First-principles data

## Ge-substituted AlN in the zinc blende structure, 18.8% of cation sites, charge-balanced by empty cation sites (6.25% of cation sites), stress-free, Al₃₆Ge₉N₄₈ SQS supercell, one configuration
DFT-PBEsol results
remark: the same calculation in HSE06 missed its lab check
calculated energy gap (counting any defect levels): 1.67 eV

## acac adsorbed on Ru(0001), acac: acetylacetonate
rev-vdW-DF2 results
remark: this method missed its lab check
formation energy (gas-phase references: CH₄, H₂O, H₂): 3.55 eV

## the gas-phase dissociative ionization e⁻ + TaF3Cl → TaF3 + Cl⁺ + 2 e⁻
PBE0-D3(BJ)//ωB97X-D3(BJ) results
remark: not checked against measurements
0 K thermochemical threshold energy: 17.22 eV

## IGZO (space group P2/m), complex of a vacant Zn site and H at an interstitial site, cation-ordered structure, total magnetic moment 1 μB for q = +2 and 0 μB for q = +1
DFT-HSE06 results
(+2/+1) CTL above the VBM: 0.30 eV
(+2/+1) CTL below the CBM: 2.72 eV